Simulation summary

α-Al2O3, carbon-oxygen pair (C_Al–O_i), charge -3, atom: Al with 5 O at 1.76 to 2.27 Å and 1 C at 1.86 Å, 1.9 Å from the defect
functional: PBEsol ΔSCF on r2SCAN geometries
remark: such values missed their lab check, which had only other elements
core-level Al 2p binding-energy shift (relative to the perfect crystal): -1.95 eV